Compound; Symmetry; Case; Theory; Result
tetragonal MoNb2Sb; P4_2/mmc; -; r2SCAN; volume 17.7 Å³/atom
HfAu; P4/nmm; (001) surface; PBEsol; surface energy 1.59 J/m2
monoclinic HfMnN; P2_1/m; -; r2SCAN; net moment 0.00 μB/atom
LaCoSi; P4/nmm; -; r2SCAN; "density 6.18 g/cm³; cohesive energy 5.08 eV/atom"
monoclinic Hf2Ga5La2Ca4Si4BO28(100); C2; against: SiC; band alignment (HSE06, as a correction to r2SCAN); "barrier for electrons from cubic SiC by HSE06 2.27 eV; barrier for holes from cubic SiC by HSE06 1.40 eV; limiting barrier from cubic SiC by HSE06 at the most stable face 1.40 eV"
SrGeN2; P21/c; -; r2SCAN; volume 15.2 Å³/atom
9R-carborundum(11-20); R3m; slab: large; the study of adsorption in HSE06+D4 (starting from r2SCAN's structures); adsorption energy of H by HSE06+D4 -0.99 eV
tetragonal Ni2YbAs2(201); P4/nmm; nonmagnetic calculation; r2SCAN; surface energy 0.99 J/m2